Task: estimate the r2SCAN+rVV10 result for LiAgIn2S4 (I-4, no. 82).
Answer: magnetic moment 0.00 Bohr magnetons per atom

Q: What does DFT (r2SCAN) give for LiCuMgGeTe4 (I-4, no. 82)?
A: The magnetic moment is 0.00 Bohr magnetons per atom.

Task: estimate the DFT (r2SCAN) result for Cs2W6Br3Cl11 (R3, no. 146).
Answer: magnetic moment 0.00 Bohr magnetons per atom

Task: estimate the DFT (r2SCAN) result for Ti8C7 (Fm-3m, no. 225).
Answer: magnetic moment 0.00 Bohr magnetons per atom

Q: What does DFT (r2SCAN) give for Co20Si3B6 (Fm-3m, no. 225)?
A: The magnetic moment is 0.76 Bohr magnetons per atom.

Task: estimate the hybrid DFT (HSE06) result for MgRuN2 (Pna21, no. 33).
Answer: magnetic moment 0.00 Bohr magnetons per atom

Q: What does DFT (r2SCAN) give for Ca2HgAsP (Cmc21, no. 36)?
A: The magnetic moment is 0.00 Bohr magnetons per atom.

Task: estimate the r2SCAN+rVV10 result for Bi2Mo3Te3 (C2/m, no. 12).
Answer: magnetic moment 0.00 Bohr magnetons per atom

Task: estimate the DFT (r2SCAN) result for Ti3Zn4Al5 (Pmmm, no. 47).
Answer: magnetic moment 0.00 Bohr magnetons per atom

Task: estimate the DFT (r2SCAN) result for Sc8Zn3B12 (Imm2) (remark: the magnetic order is undecided).
Answer: magnetic moment 0.01 Bohr magnetons per atom

Task: estimate the r2SCAN+rVV10 result for BiInSi2Te6 (R3, no. 146).
Answer: magnetic moment 0.00 Bohr magnetons per atom

Q: What does r2SCAN+U give for MnPdO4 (P2/m)?
A: The magnetic moment is 0.00 Bohr magnetons per atom.

Q: What does DFT (r2SCAN) give for ScTc2 (I4/mmm)?
A: The magnetic moment is 0.00 Bohr magnetons per atom.

Task: estimate the r2SCAN+rVV10 result for TbRh3B2 (P6/mmm, no. 191) (remark: 4f moments left out).
Answer: magnetic moment 0.00 Bohr magnetons per atom

Task: estimate the DFT (r2SCAN) result for Ba2YGa (Cmcm, no. 63).
Answer: magnetic moment 0.00 Bohr magnetons per atom

Task: estimate the DFT (r2SCAN) result for YCrS3 (Pnma, no. 62).
Answer: magnetic moment 0.00 Bohr magnetons per atom

Q: What does r2SCAN+rVV10 give for Ag2MgTe2 (P-3m1, no. 164)?
A: The magnetic moment is 0.00 Bohr magnetons per atom.

Q: What does DFT (r2SCAN) give for OsBeGe (I4mm, no. 107)?
A: The magnetic moment is 0.00 Bohr magnetons per atom.

Q: What does DFT (r2SCAN) give for BaLa2MnSe5 (I4/mcm, no. 140)?
A: The magnetic moment is 0.00 Bohr magnetons per atom.

Q: What does r2SCAN+rVV10 give for α-TiNBr?
A: The magnetic moment is 0.00 Bohr magnetons per atom.

Q: What does DFT (r2SCAN) give for CaSc2Se3 (P-3m1)?
A: The magnetic moment is 0.00 Bohr magnetons per atom.

Q: What does hybrid DFT (HSE06) give for Sc2WO6 (P42/mnm, no. 136)?
A: The magnetic moment is 0.00 Bohr magnetons per atom.

Q: What does r2SCAN+rVV10 give for Pb4MgSe5 (I4/m, no. 87)?
A: The magnetic moment is 0.00 Bohr magnetons per atom.

Task: estimate the DFT (r2SCAN) result for CaMnSn (P4/nmm, no. 129).
Answer: magnetic moment 0.00 Bohr magnetons per atom